First-principles data

Calculations on a Ga atom (neighbours O at 1.83, 1.84 and 1.86 Å; H at 1.60 Å; nearest metal Zn at 2.87 Å; 1.6 Å from the defect) at an O vacancy holding one H (charge +1; as H on metal; the missing O was bonded to 1 In, 1 Ga and 1 Zn; nearest metals Ga at 1.7 Å, Zn at 2.1 Å, In at 2.3 Å, Zn at 2.8 Å and Zn at 3.0 Å) in amorphous InGaZnO4 (a-InGaZnO4) with HSE06 on r²SCAN geometries (remark: such values missed their lab check; a learned potential made the glass) yield a ⁷¹Ga quadrupolar coupling constant C_Q of -10.8 MHz and an asymmetry ηQ of the quadrupole coupling tensor of 0.80.